Simulation summary

DFT (r2SCAN) run on orthorhombic Sc₃Rh₂Si₂ (Pbcm) finished: magnetisation μ_0M = 0.035 T, spin polarization at the Fermi level = 1 %
r2SCAN+rVV10 run on alpha-magnesium dichloride finished: pressure coefficient of the band gap dE_g/dP = 11.5 meV/GPa, calculated ∂E_g/∂(ln V) = -0.23 eV, calculated hydrostatic deformation potential of the lowest direct gap (dE/d ln V) = -0.23 eV, incompressibility K = 19.9 GPa
DFT (r2SCAN) run on tetragonal La₂Cu₃Ga₄Ge (P4̄m2) finished: Ge 4p projected DOS at the Fermi level (states/eV per Ge atom) = 0.17
DFT (r2SCAN) run on monoclinic Bi₂O₂(SO₄) (C2/c) finished: 44 component of the elastic stiffness tensor in Voigt notation = 59.6 GPa, 55 component of the elastic stiffness tensor in Voigt notation = 39.7 GPa, 66 component of the elastic stiffness tensor in Voigt notation = 40.8 GPa, 15 component of the elastic stiffness tensor in Voigt notation = -8.6 GPa, 25 component of the elastic stiffness tensor in Voigt notation = 2.6 GPa, 35 component of the elastic stiffness tensor in Voigt notation = 2.6 GPa
DFT (r2SCAN) run on orthorhombic TaPt (Pmma) finished: Pt–Pt nearest-neighbor distance = 2.78 angstrom, Ta–Ta nearest-neighbor distance = 2.78 angstrom
DFT (r2SCAN) run on monoclinic Ti₂TaPd₈ (C2/m) finished: main component V_zz of the EFG tensor at Ti = -0.28 ×10²¹ V/m², asymmetry parameter of the electric field gradient at Ti = 0.77, unsigned quadrupole coupling constant (QCC) of Ti = 1.69 MHz, highest Ti NQR frequency = 0.340 MHz, main component V_zz of the EFG tensor at Ta = -7.29 ×10²¹ V/m², asymmetry parameter of the electric field gradient at Ta = 0.84
DFT (r2SCAN) run on triclinic MgIn₃Ga (P1̄) finished: abs. cross section per particle volume (small sphere in water, 400–700 nm) = 5.0 μm²/μm³, abs. cross section per particle volume (small sphere in water, 700–1350 nm) = 1.4 μm²/μm³
DFT (r2SCAN) run on monoclinic DyFeGe₂ (P2₁/m) (remark: 4f moments left out) finished: d ln M/d ln V = 1.89, incompressibility K = 94.1 GPa